| formula | space group | system | functional | interatomic distance of the most elongated Si-O neighbor pair at 10% strain in compression [Å] | interatomic distance of the most elongated Si-O neighbor pair at 12% strain in compression [Å] |
|---|---|---|---|---|---|
| silicon(IV) oxide | P3<sub>1</sub>21 | α-quartz, uniaxial compression along [0001], all other stress components relaxed | r2SCAN | 1.608 | 1.608 |